DFT results

Compound & System & Method & Remark & Result \\
\hline
gas-phase protolysis Ir(acac)(cod) + HI → Ir(cod)I + Hacac & Hacac: acetylacetone (enol), acac: acetylacetonate, cod: 1,5-cyclooctadiene & ωB97X-D3(BJ) & - & Ir-I distance (new bond in the first product) 2.57 Å; Ir-I Mayer bond order (new bond in the first product) 0.88; Hirshfeld charge on the Ir in the first product 0.19 e; H-O distance (new bond in the second product) 1.01 Å; H-O Mayer bond order (new bond in the second product) 0.86 \\
the hcp Ru(0001) / 4 atomic planes of Mo2N (fcc metal with ordered N in half of its octahedral holes)(001) / hcp Ru(0001) junction & listed from the bottom up, matched at 17:6:17 surface cells, strained by up to 2.3%, each crystal's close-packed rows turned from the last one's by 4° then 4° & PBEsol + Landauer transport & the same calculation in r2SCAN missed its lab check on sharp joins of pure metals; an idealized interface & specific resistance 1.99 fΩ m²; mean electron reflection probability 77.0 %; Landauer conductance per area 0.3864 ×10¹⁵ S/m² \\
amorphous Ga-Zn oxide (Ga:Zn = 5:1) & O atom (bonded to 3 Ga; 3.11 Å from the defect) at interstitial H (charge -1; as a hydroxyl; nearest metals Ga at 2.4 Å, Ga at 2.6 Å, Ga at 2.6 Å, Ga at 2.8 Å and Zn at 2.8 Å) & r²SCAN & not checked against measurements; a learned potential made the glass; it may ionize in a larger cell; metals trap two of the electrons, and in HSE06 such forms are almost never as stable as charge +1; includes a lasting rearrangement of the glass; without the cell's charged background, about 0.2 eV higher per unit of positive charge; with the core hole its sign may differ & initial-state O 1s binding-energy shift (relative to its element's mean in the defect-free film) 0.48 eV; initial-state O 1s binding-energy shift (relative to the same atom without the defect) 0.05 eV \\
CH₂CHOH* → CH₂COH* + H* on Ni(111) & - & rev-vdW-DF2 & this method missed its lab check & activation barrier from the adsorbed reactant 0.49 eV; energy of the transition state relative to the gas-phase reactant -0.58 eV \\